[ωB97X-D3(BJ)] gaseous SiMe4, name: tetramethylsilane: Hirshfeld partial charge on silicon = 0.39 e, Hirshfeld fragment charge per coordinated methyl group = -0.10 e
[r2SCAN+rVV10] freestanding HfO2 membrane with (001) faces and 6 cation layers, derived from the polar oIII polymorph (Pca2_1), polar c axis, 1×2 supercell, 2 OH⁻ adsorbed on the positive surface and as many H⁺ on the negative, 2 In substituting for Hf and 1 O vacancy, all per 52 Å² cell, dopants in the central layers (remark: not checked against measurements; sensitive to the arrangement of H; its sign can depend on which middle layer the dopants took): E_vac offset change vs. undoped film (P+ face minus P− face) = -1.45 eV
[r2SCAN+rVV10] a free film of θ (C2/m) Al2O3, bare, from bulk and surface energies alone (remark: this method missed its lab check): thickness below which it is more stable than the α (corundum, R-3c) phase (at that phase's density) = 3.9 nm
[harmonic transition-state theory on optB88-vdW//rev-vdW-DF2] CH3C(CH2)N* dissociation to CH3C(CH)N* + H* at the (321) surface of molybdenum (remark: the same calculation in rev-vdW-DF2 missed its lab check on barriers): log10(k_1/s⁻¹), forward step, T = 200 °C = 9.3, log10(k_1/s⁻¹), forward step, T = 300 °C = 10.1, log10(k_1/s⁻¹), forward step, T = 400 °C = 10.6, log10 of the site-normalized backward rate constant in s⁻¹ at unit coverages, 300 °C = 3.4
[PBE0-D4//rev-vdW-DF2] gaseous TaCl5 in the saturated vapor over solid Ta2Cl10, molecular solid, space group: C2/m, formula units per primitive cell: 3 (remark: the same calculation in rev-vdW-DF2 missed its lab check on differences between like compounds; melting and decomposition are ignored): mol. frac. at temp. where VP is 1 Torr = 1
[DD-r2SCAN] monoclinic indium gallium zinc oxide InGaZnO4 (P2/m), F at an interstitial site, cation-ordered cell, minimum-energy defect configuration for every charge state (remark: the same atoms are lower as another defect; the supercell may bias an open shell's anisotropy; not checked against measurements): slope of defect formation energy vs. (001) biaxial tensile strain, charge state +1, Fermi level at VBM = -171 meV/%, rate of change of formation energy with axial tensile strain, stress applied along [100] only, charge +1, electron chemical potential at the valence band maximum = -58 meV/%
[RPBE] 2-atom Sn cluster on TiN(111) terminated by a complete NH layer at the positions of the next N layer, not reacted with the substrate (remark: the same calculation in r2SCAN+rVV10 missed its lab check; an idealized termination): energy of the heaped or upright form less the flat-lying form = 0.26 eV
[r2SCAN] antipolar orthorhombic (Pbca) HfO2 with Al on 6.25% of the cation sites and compensating vacancies on 1.56% of the O sites, clamped to the polar phase's (111) plane at -3% biaxial strain, in its own lowest orientation, one quasi-random Hf30Al2O63 cell (remark: not checked against measurements): smallest pseudocubic lattice constant = 4.938 Å, intermediate-length cell edge in the pseudocubic setting = 4.992 Å, longest pseudocubic lattice constant = 5.153 Å